Computed values

binary-encounter-Bethe (BEB) theory on Hartree-Fock orbitals with an ωB97M-V threshold run on gaseous B(NH2), name: amidoboron (remark: not checked against measurements) finished: Maxwellian electron-impact ionization rate coefficient at Te = 2 eV = 2.5e-16 m³/s, Maxwellian electron-impact ionization rate coefficient at Te = 3 eV = 1.6e-15 m³/s, Maxwellian electron-impact ionization rate coefficient at Te = 5 eV = 8.5e-15 m³/s, Maxwellian electron-impact ionization rate coefficient at Te = 10 eV = 3.7e-14 m³/s
harmonic transition-state theory on RPBE//rev-vdW-DF2 run on Ta(NH)F2* → TaNF2* + H* on the N-terminated ε-TaN(10-11) surface finished: base-10 logarithm of the forward reaction rate constant in s⁻¹ at 200 °C = 3.8, base-10 logarithm of the forward reaction rate constant in s⁻¹ at 300 °C = 5.5, base-10 logarithm of the forward reaction rate constant in s⁻¹ at 400 °C = 6.6, lg(k_rev/s⁻¹) at 300 °C, site-normalised, unit coverages = -0.9
HSE06//r2SCAN+rVV10 run on initially clean α-Al2O3(0001) surface with 10.2 O atoms per nm² each replaced by 2 F, 1.37 nm² supercell (remark: a rebuilt layer, which a real surface needn't reach) finished: E_HOMO of the slab's top half (vs. vacuum level) = -10.15 eV
HSE06 (partly with r2SCAN force constants) + T-matrix and Boltzmann transport run on diamond cubic Si, point defect Zn_Si, q = -2, defect density 1×10²⁰ cm⁻³, RTA at 300 K, without phonon-carrier scattering (remark: the same calculation in r2SCAN missed its lab check on dopants that give free carriers) finished: vibrational frequency below which modes carry 50% of the phonon heat flux = 1.5 THz, phonon mean-free-path threshold below which 50% of heat conduction occurs = 1900 nm
DFT-LDA run on SrTiO3 (perovskite, 4 f.u. cell, 1 Cd in place of Sr), stress-free, space group Amm2, pseudocubic axes a ≤ b ≤ c (remark: the same calculation in PBEsol on the r2SCAN+rVV10 structure missed its lab check) finished: ion-clamped dielectric constant in the a direction = 6.46, ε^∞_bb = 6.73, high-frequency dielectric constant along c = 6.53
HSE06 on r2SCAN+rVV10 geometries run on antipolar orthorhombic HfO2 (space group Pbca) in which aluminum and titanium substitute for 6.25% and 3.12% of the cations, respectively, and 1.56% of the oxygen sites are left empty to compensate, fully relaxed, single Hf29Al2TiO63 SQS (remark: not checked against measurements) finished: E − E_Pca2_1 = 2.7 meV per formula unit
a collision-limit estimate on ωB97M(2)//PBE0-D3(BJ) run on the gas-phase reaction ReCp(CO)2(thf) → ReCp(CO)2 + THF, thf: tetrahydrofuran (remark: not checked against measurements) finished: upper-limit estimate of log10(k∞ / s⁻¹) at T = 200 °C = 3.5, upper-limit estimate of log10(k∞ / s⁻¹) at T = 300 °C = 6.2, upper-limit estimate of log10(k∞ / s⁻¹) at T = 400 °C = 8.1
HSE06-D3//r2SCAN+rVV10 run on SiF2 adsorbed on the hydrogen-terminated Si0.5Ge0.5(100) surface with a (2×1) dimer reconstruction and a single H on each dimer atom, coverage 0.82 per nm², reacted: its Si on 1 Ge and 1 Si, inserted into a surface bond, and in the surface 1 Ge-Si bond opened (remark: not checked against measurements; one random arrangement of the alloy; other products may be lower) finished: reaction energy for chemisorption from the gas, with reaction at the surface (negative = exothermic) = -2.01 eV
r2SCAN+rVV10 run on HfO2(001) (monoclinic, clean surface), surface Hf atom (bonded to 5 O, and to 2 O of the adsorbate; 1.1 Å below the adsorbate-free surface's top heavy atom) beside reacted acetic acid (split into C2H3O (on Hf and O) and OH (on Hf)), coverage 0.95 × 10¹⁴ cm⁻² (remark: the surface is metastable, as it has a lower form; other products may be lower) finished: distance from Hf to its nearest bonded O neighbour = 2.00 Å, longest Hf–O bond = 2.40 Å, shortest Hf–O_ads bond distance = 2.13 Å, d_max(Hf–O_ads) = 2.17 Å
r2SCAN-D4/SMD//B3LYP-D4 run on the aqueous cleavage of the In-N bond of InCl2(H2O)-NH2 (a cluster model of InN) by HCl, 3 further explicit waters, etchant at 1 mol/L, its parts already together, a path on which the metal first binds the new group (remark: this method missed its lab check; includes the metal's uptake of water; the metal may hold too few waters) finished: Gibbs free energy of association of the separated reactants into the reactant complex at 25 °C = -56.4 kJ mol⁻¹, relative Gibbs energy of TS1 (In-Cl formation, 25 °C, separated reactants taken as zero) = -28.5 kJ mol⁻¹, Gibbs energy with respect to the infinitely separated reactants of the intermediate with the bond intact and a new group other than water coordinated to the metal at 25 °C = -60.7 kJ mol⁻¹, Gibbs free energy change ΔG on going from the separated reactants to the second TS (In–N scission) at 25 °C = -12.0 kJ mol⁻¹, free energy of the product complex with respect to the isolated reactants at 25 °C = -47.3 kJ mol⁻¹
ωB97M-V//ωB97X-D3(BJ) run on InFCl⁻ formation by gas-phase elimination of atomic H from InHFCl⁻ (remark: not checked against measurements) finished: E_diss at 0 K = 1.27 eV
CCSD(T)//ωB97X-D3(BJ) run on reaction CHFClI(g) + e⁻ → CHFI⁺(g) + Cl(g) + 2e⁻ finished: Eth (thermochemical, 0 K) = 11.45 eV
GGA-PBEsol run on the (112)[1-10] symmetric tilt grain boundary in C11b MoSi2 (remark: not checked against measurements) finished: specific grain boundary energy = 1.715 J/m2
HSE06 on r2SCAN+rVV10 geometries run on brookite TiO2 with 2 Zr for Ti in 8 formula units, one quasi-random cell, stress-free, space group Pc (remark: not checked against measurements; the brookite cell's phonons weren't tested) finished: theoretical band-gap energy = 4.19 eV
optB88-vdW//PBE0-D3(BJ) run on the gas-phase reaction CH2CHCHCCCH2 → CH2CHCCCCH2 + H finished: reaction enthalpy ΔrH at T = 298 K = 356.8 kJ mol⁻¹
optB86b-vdW on r2SCAN geometries run on RuAl (space group Pm-3m), cobalt diffusion via vacancies, Al-site species + V_Al pair, chemical-potential range cut off by elemental precipitation or spontaneous vacancies, stability against other compounds not imposed (remark: the same calculation in r2SCAN missed its lab check; an upper bound; the vacancy wasn't relaxed in its final electronic state; diffusion in real samples may be far faster) finished: activation energy for diffusion including vacancy formation in the ruthenium-rich limit = 5.39 eV, activation energy for diffusion including vacancy formation in the aluminum-rich limit = 6.65 eV